First-principles data

We ran r2SCAN+rVV10 on Mo2C(010) on InP(110) and found that its d_min (film–substrate) is 1.84 Å and its dipole potential step across the interface is -0.18 eV.

We ran r2SCAN+rVV10 on NbAs(001) on Cu3TaSe4(100) and found that its d_min (film–substrate) is 3.36 Å and its dipole potential step across the interface is 0.06 eV.